{"formula": "alpha-quartz GeO2", "sg": "P3121", "case": "Hf on Ge's site next to a vacancy of O, charge +1, spin 1/2, about C1 symmetry", "xc": "PBEsol on HSE06 geometries", "remark": "this charge is never the stable one", "net unpaired spin on all germanium atoms combined [electrons]": 0.60, "net unpaired spin on all hafnium atoms combined [electrons]": 0.00, "net unpaired spin on all oxygen atoms combined [electrons]": 0.40}